First-principles data

Compound; Space group; Case; Functional; Fermi-level DOS per atom [states/(eV atom)]
Os2Al3; I4/mmm; free-standing 1.1 nm thick (110) film, 5 atomic layers; RPBE on rescaled r2SCAN geometries; 0.784